Simulation summary

Task: estimate the r²SCAN+rVV10 result for an α-phase In<sub>2</sub>Se<sub>3</sub> monolayer (in a form with sixfold metals and the middle anion moved towards a lower metal, on its own relaxed lattice) (remark: not checked against measurements).
Answer: relative energy with respect to the polar structure -10.18 meV per 5-atom cell

Task: estimate the r²SCAN+rVV10 result for an α-In2Se3-type monolayer of In2S3 (at -2% biaxial strain, in a form with sixfold metals and the middle anion moved towards a lower metal, on the polar form's lattice) (remark: not checked against measurements).
Answer: relative energy with respect to the polar structure -84.55 meV per 5-atom cell

Q: What does HSE06 on r²SCAN+rVV10 geometries give for an α-In2Se3-type monolayer of Ga2S3 (in a form with sixfold metals and the middle anion centred (AbCaB), on the polar form's lattice) (remark: not checked against measurements)?
A: The relative energy with respect to the polar structure is 488.29 meV per 5-atom cell.

Q: What does r2SCAN give for an α-In2Se3-type monolayer of Ga2Se3 (in a form with sixfold metals and the middle anion centred (AbCaB), on its own relaxed lattice) (remark: not checked against measurements)?
A: The relative energy with respect to the polar structure is 473.11 meV per 5-atom cell.